Simulation summary

a PdRu$_{3}$Si$_{3}$Zr$_{2}$(110) slab (space group Amm2) (3.5 Å thick layer) was studied in DFT (r2SCAN), where its mean distance to the nearest neighbour equals 2.391 Å, its distance between the film's outermost nuclei equals 2.860 Å and its shortest distance between two atoms equals 2.313 Å.
Cu$_{2}$InSc$_{2}$ (space group P4/mbm) was studied in hybrid DFT (HSE06), where its computed band gap equals 0.00 eV.
La$_{4}$N$_{4}$NiPd (space group Cmmm) was studied in DFT (r2SCAN), where its density equals 7.382 g/cm³, its mean distance to the nearest neighbour equals 2.155 Å, its lattice constant a equals 5.293 Å, its lattice constant b equals 12.49 Å, its lattice constant c equals 5.286 Å and its mean distance from Ni to its 2 nearest neighbours equals 1.909 Å.
The (101) surface of SrRh2As2 (space group I4/mmm) (11.4 Å film) was studied in DFT (r2SCAN), where its mean distance to the nearest neighbour equals 2.558 Å, its distance between the film's outermost nuclei equals 10.54 Å and its shortest distance between two atoms equals 2.341 Å.
Within AM05, magnetite (ferroferric oxide) is found to have a density of states within about 0.4 eV of the Fermi level of 1.079 states/eV per atom, a spin polarisation near the Fermi level of -24.88 % and a largest spin moment on one atom of 3.816 μB. Experiment gives it an ordered moment of 4 μB (powder, for Fe, 298 K, A (tetrahedral) site, room temperature uncertain).
an Al$_{2}$CrIr(110) slab (space group Fm-3m) (8.5 Å thick layer) was studied in DFT-PBEsol, where its surface energy equals 1.96 J/m².
Within DFT (r2SCAN), the (001) surface of MgZrSb (space group I4/mmm) (7.4 Å film) is found to have a density of states within about 0.2 eV of the Fermi level of 0.519 states/eV per atom.
Within DFT-PBEsol, Co$_{2}$Cu$_{3}$PdSn$_{2}$ (space group Fmmm) is found to have a mean distance from Pd to its 12 nearest neighbours of 2.699 Å.
Within HSE12, the (010) surface of Cu2CdIn2Se5 (space group Cm) (6.2 Å film) is found to have an electron affinity of 4.58 eV.
A neutral La vacancy in LaAuSi (space group P63mc) (24-atom cell) was studied in HLE17, where its density of states within about 0.4 eV of the Fermi level equals 0.668 states/eV per atom.
Within DFT-PBEsol, MnSe2O5 (space group C2/c) is found to have a net moment of 0.62 μB per atom.
Within DFT (r2SCAN), Ca4MgZn3 (space group I4/mmm) is found to have a density of 3.053 g/cm³, a mean distance to the nearest neighbour of 3.192 Å, a lattice constant a of 7.444 Å, a lattice constant c of 14.95 Å and a mean distance from Ca to its 14 nearest neighbours of 3.444 Å.
A sheet of HfNbS$_{8}$Sn$_{2}$ was studied in SOGGA, where its density of states within about 0.4 eV of the Fermi level equals 0.264 states/eV per atom.
Within HISS, a Ba$_{4}$SSe$_{3}$(11-20) slab (space group R-3m) (4.6 Å thick layer) is found to have a computed band gap of 3.55 eV.
Ge$_{2}$Ni$_{3}$Ru (space group Pmc2$_{1}$) was studied in DFT-PBEsol, where its energy of formation equals -0.32 eV per atom.
Within hybrid DFT (HSE06), a (001) slab of tantalum diarsenide (TaAs$_{2}$) (space group I4/mmm) (8.5 Å thick layer) is found to have a computed band gap of 0.00 eV.
Within DFT (r2SCAN), an O$_{4}$ScY(010) slab (space group Cm) (8.9 Å thick layer) is found to have an electron affinity of 1.17 eV.
Pd substituting for Si (site 1 of 4) in 8H-SiC (space group P63mc) (12.5% Pd) was studied in LDA (VWN), where its computed gap between filled and empty levels equals 0.000 eV.
Within OFR2, Si replacing O in barium tungstate (BaWO$_{4}$) (space group C2/c) (substitution level 1/16) (remark: doubtful: the cells may differ in a second way, such as a distortion that only some of them made, so their differences needn't come from the stated change) is found to have a net spin moment of the cell of 2 μB and a largest spin moment on one atom of 0.424 μB.
a N$_{4}$OSr$_{8}$(001) slab (space group F-43m) (16.2 Å thick layer) was studied in mBEEF, where its work function equals 2.76 eV.
Within DFT (r2SCAN), CaGa$_{4}$Ti$_{2}$ (space group I4/mmm) is found to have a lattice constant a of 6.849 Å and a lattice constant c of 5.290 Å.
Within v2-sregTM, Cr replacing Al in CsCl-type iron monoaluminide (substitution level 1/16) is found to have a density of states within about 0.4 eV of the Fermi level of 1.015 states/eV per atom, a spin polarisation near the Fermi level of -62.67 % and a largest spin moment on one atom of 0.610 μB.
a CoFeZn(100) slab (space group I4mm) (11.4 Å thick layer) was studied in HISS (remark: doubtful: the cells may be in different spin or electronic states, so their differences needn't come from the stated change), where its net moment equals 1.66 μB per atom.
A neutral Cr vacancy in YCrO4F (space group C2/m) (28-atom cell, from the pure elements) was studied in DFT (r2SCAN), where its defect formation energy equals 10.52 eV.